the B2S2O9 bilayer was studied in r2SCAN+rVV10, where its energy per unit area required to separate the layers equals 0.235 J/m2, its interfacial shear stiffness equals 49.2 GPa/nm and its interlayer gap between outermost atomic planes equals 1.358 Å.